With transition-state theory on ωB97M-V//r2SCAN+rVV10, we obtain for the reaction O-H* + Hf(MeCp)2Me(OMe) → O-Hf(MeCp)2Me* + MeOH (Hf(MeCp)2Me(OMe) = methoxo(methyl)bis(methylcyclopentadienyl)hafnium) on a-Al2O3 (7.2 OH/nm²) (2.22 nm² surface unit cell, gas-phase pressure of 10 Pa) (remark: r2SCAN+rVV10 missed its lab check on sticking probabilities; a lower path may exist; includes a rearrangement of the surface; one patch of a glass that a learned potential made; the slab has a lower form; with estimated vibrations) a lg(k/s⁻¹) for the reaction starting from the adsorbed state, 250 °C of 6.7.

With transition-state theory on rev-vdW-DF2//r2SCAN+rVV10, we obtain for the reaction [C6H6N]* + MoO2Cl2 → Cl* + [C6H6N]MoO2Cl at a full inhibitor layer of aniline (bound by aniline + OH* → C6H6N* + H2O; 4.2 per nm²), less one molecule per cell, on a-HfO2 (6.7 OH/nm²) (1.19 nm² surface unit cell, gas-phase pressure of 10 Pa) (remark: not checked against measurements; from a constrained structure, not a true saddle; one patch of a glass that a learned potential made; the constraint may raise the top; with estimated vibrations) a lg(k/s⁻¹) for the reaction starting from the adsorbed state, 400 °C of 5.5.

With transition-state theory on rev-vdW-DF2//r2SCAN+rVV10, we obtain for the reaction O-[C6H15Si]* + MoO2Cl2 → O-MoOCl2(O[C6H15Si])* at a full inhibitor layer of butyl(dimethylamino)dimethylsilane (bound by SiMe2(nBu)(NMe2) + H* → SiC6H15* + C2H7N; 2.1 per nm²), less one molecule per cell, on a-SiO2 (4.1 OH/nm²) (1.45 nm² surface unit cell, gas-phase pressure of 10 Pa) (remark: not checked against measurements; an unconfirmed saddle; one patch of a glass that a learned potential made; the slab has a lower form; with estimated vibrations) a lg(k/s⁻¹) for the reaction starting from the adsorbed state, 400 °C of 1.1.

With transition-state theory on ωB97M-V//r2SCAN+rVV10, we obtain for the reaction [C4H7O2]* + HfCl4 → Cl* + [C4H7O2]HfCl3 at a full inhibitor layer of butanoic acid (bound by nPrCOOH + NH2* → C4H7O2* + NH3; 4.3 per nm²), less one molecule per cell, on amorphous Si3N4 with 4.3×10¹⁴ cm⁻² NH2 and 4.3×10¹⁴ cm⁻² NH (1.16 nm² surface unit cell, gas-phase pressure of 10 Pa) (remark: not checked against measurements; an unconfirmed saddle; its edge-sharing tetrahedra may be unusually reactive; one patch of a glass that a learned potential made; the slab has a lower form; with estimated vibrations) a lg(k/s⁻¹) for the reaction starting from the adsorbed state, 250 °C of -6.3.

With transition-state theory on optB88-vdW//r2SCAN+rVV10, we obtain for the reaction C6H6N* + H2 → aniline + H* at a full inhibitor layer of aniline (bound by aniline + OH* → C6H6N* + H2O; 2.3 per nm²) on hydroxylated m-ZrO2(-111) with 4.5 bridging OH/nm² (1.33 nm² surface unit cell, gas-phase pressure of 10 Pa) (remark: r2SCAN+rVV10 missed its lab check on layers' densities and losses; with estimated vibrations) a lg(k/s⁻¹) for the reaction starting from the adsorbed state, 250 °C of 1.6.

Calculations on the reaction Ru(tmm)(CO)3 → Ru(tmm)(CO)2* + CO (Ru(tmm)(CO)3 = tricarbonyl(trimethylenemethane)ruthenium) at a full inhibitor layer of trimethoxy(propyl)silane (bound by Si(nPr)(OMe)3 + H* → SiC5H13O2* + CH4O; 1.8 per nm²), less one molecule per cell, on O-terminated TiN(111) with 1 ML O on the sites of the next N layer and H on 1/3 of the O atoms (1.62 nm² surface unit cell, gas-phase pressure of 10 Pa) with transition-state theory on optB88-vdW//r2SCAN+rVV10 (remark: not checked against measurements; a spectator ligand has slipped on or left its metal; from a constrained structure, not a true saddle; other bonds change too; the top may be a constrained point on the way into the layer; with estimated vibrations) yield a lg(k/s⁻¹) for the reaction starting from the adsorbed state, 250 °C of -6.3.

With transition-state theory on rev-vdW-DF2//r2SCAN+rVV10, we obtain for the reaction [C4H7O]* + Ru(dmbd)(CO)3 → [C4H7O]Ru(dmbd)(CO)2* + CO (Ru(dmbd)(CO)3 = tricarbonyl(2,3-dimethylbutadiene)ruthenium) at a full inhibitor layer of butanal (bound by butanal → C4H7O* + ½ H2; 3.8 per nm²) on bare Ru(0001) (1.57 nm² cell, gas at 10 Pa) (remark: not checked against measurements; from a constrained structure, not a true saddle; the constraint may raise the top; the products lie above the transition state; with estimated vibrations) a lg(k/s⁻¹) for the reaction starting from the adsorbed state, 250 °C of -11.3.

With transition-state theory on optB88-vdW//r2SCAN+rVV10, we obtain for the reaction [C4H9S]* + MoO2(acac)2 → acac* + [C4H9S]MoO2(acac) (MoO2(acac)2 = bis(acetylacetonato)dioxomolybdenum) at a full inhibitor layer of butanethiol (bound by BuSH → C4H9S* + ½ H2; 5.9 per nm²) on Mo(110) (clean surface) (1.54 nm² surface unit cell, gas-phase pressure of 10 Pa) (remark: not checked against measurements; a structure isn't fully relaxed; from a constrained structure, not a true saddle; its electronic state is in doubt; with estimated vibrations) a lg(k/s⁻¹) for the reaction starting from the adsorbed state, 250 °C of -58.4.

With transition-state theory on optB88-vdW//r2SCAN+rVV10, we obtain for the reaction [C4H9S]* + Ru(tmm)(CO)3 → [C4H9S]Ru(tmm)(CO)2* + CO (Ru(tmm)(CO)3 = tricarbonyl(trimethylenemethane)ruthenium) at a full inhibitor layer of butanethiol (bound by BuSH → C4H9S* + H*; 5.1 per nm²) on bare C54-TiSi2(001) (1.57 nm² cell, gas at 10 Pa) (remark: not checked against measurements; a structure isn't fully relaxed; from a constrained structure, not a true saddle; the slab has a lower form; with estimated vibrations) a lg(k/s⁻¹) for the reaction starting from the adsorbed state, 250 °C of -31.6.

With transition-state theory on optB88-vdW//r2SCAN+rVV10, we obtain for the reaction Hf(NO3)4 → Hf(NO3)3* + NO3* on native oxide of molybdenum, modeled as amorphous MoO3 with 4.1 OH per nm² (1.46 nm² surface unit cell, gas-phase pressure of 10 Pa) (remark: r2SCAN+rVV10 missed its lab check on sticking probabilities; a higher saddle may lie on the way; an unconfirmed saddle; an upper limit; one patch of a glass that a learned potential made; with estimated vibrations) a lg(k/s⁻¹) for the reaction starting from the adsorbed state, 250 °C of 0.5.

With transition-state theory on HSE06-D3(BJ)//r2SCAN+rVV10, we obtain for the reaction C3H9Si* + H2O → C3H10OSi + H* at a full inhibitor layer of (dimethylamino)trimethylsilane (bound by SiMe3(NMe2) + H* → SiC3H9* + C2H7N; 3.9 per nm²) on a-Ta2O5 (4.7 OH/nm²) (1.27 nm² surface unit cell, gas-phase pressure of 10 Pa) (remark: r2SCAN+rVV10 missed its lab check on layers' densities and losses; a higher saddle may lie on the way; one patch of a glass that a learned potential made; the slab has a lower form; with estimated vibrations) a lg(k/s⁻¹) for the reaction starting from the adsorbed state, 250 °C of -3.1.

With transition-state theory on rev-vdW-DF2//r2SCAN+rVV10, we obtain for the reaction Mo(NMe2)4 → Mo(NMe2)3* + NMe2* (Mo(NMe2)4 = tetrakis(dimethylamido)molybdenum) at a full inhibitor layer of acetic acid (bound by AcOH → C2H3O2* + ½ H2; 7.4 per nm²) on W(110) (clean surface) (1.48 nm² surface unit cell, gas-phase pressure of 10 Pa) (remark: not checked against measurements; from a constrained structure, not a true saddle; the inhibitors move aside, over an unknown barrier; with estimated vibrations) a lg(k/s⁻¹) for the reaction starting from the adsorbed state, 250 °C of -69.1.